{"formula": "B1 lithium chloride", "case": "(001)-oriented surface, 7.7 Å film", "xc": "PW91", "remark": "doubtful: it includes the strain energy of another functional's geometry", "surface energy [J m-2]": 0.13}
{"formula": "δ-tungsten mononitride", "case": "(11-20)-oriented surface, 10.0 Å film", "xc": "r2SCAN+rVV10", "remark": "doubtful: it includes the strain energy of another functional's geometry", "surface energy [J m-2]": 2.28}
{"formula": "CrB-type vanadium monoboride", "case": "(001)-oriented surface, 4.5 Å film", "xc": "DFT (r2SCAN)", "remark": "doubtful: it includes the strain energy of another functional's geometry", "surface energy [J m-2]": 4.02}
{"formula": "tetragonal YSc4N5", "sg": "I4/mmm", "case": "(110)-oriented surface, 6.9 Å film", "xc": "DFT (PBEsol)", "surface energy [J m-2]": 1.19}
{"formula": "RuPd2NiGe2", "sg": "P-4m2", "case": "(001) surface, 13.0 Å film", "xc": "DFT (LDA)", "remark": "doubtful: it includes the strain energy of another functional's geometry", "surface energy [J m-2]": 1.57}
{"formula": "In2AsSb", "sg": "P3m1", "case": "(11-20) surface, 4.4 Å film", "xc": "CHGNet 0.3.0 (machine-learned potential)", "surface energy [J m-2]": 0.15}
{"formula": "orthorhombic magnesium orthostannate", "sg": "Pbam", "case": "(100)-oriented surface, 5.2 Å film", "xc": "SevenNet-0 (machine-learned potential)", "surface energy [J m-2]": 1.38}
{"formula": "Ni2GeSi", "sg": "P21/m", "case": "(010) surface, 5.1 Å film", "xc": "DFT (r2SCAN)", "remark": "doubtful: it includes the strain energy of another functional's geometry", "surface energy [J m-2]": 1.76}